Compound & Space group & Case & Theory & Remark & I 3d core-level binding energy shift relative to substitutional I on the Te site in charge state +1 [eV] & I 3d initial-state CLS vs. I_Te (q = +1) [eV] & Final-state relaxation contribution to the I 3d BE shift (reference: I on the Te sublattice at charge +1) [eV] \\
\hline
zinc blende cadmium telluride & F-43m & defect pair of a Cd-site vacancy and I at the Te position, charge -1, atom: I with 3 Cd at 2.98 Å, part of the defect & r2SCAN ΔSCF & such values missed their lab check, which had only other elements & -0.74 & -0.79 & 0.05 \\